## FeAuO3 (Pnma)
r²SCAN+U results
modulus of elasticity in shear: 53 GPa
Young's modulus E: 142 GPa

## SrZr$_4$C$_4$O (P4/nmm, no. 129)
r2SCAN results
modulus of elasticity in shear: 119 GPa
Young's modulus E: 285 GPa

## SeO$_2$ (P2$_1$2$_1$2$_1$, no. 19)
r²SCAN+rVV10 results
modulus of elasticity in shear: 20 GPa
Young's modulus E: 48 GPa

## Sr6Cd2As2Te5 (R-3m)
r²SCAN+rVV10 results
modulus of elasticity in shear: 26 GPa
Young's modulus E: 64 GPa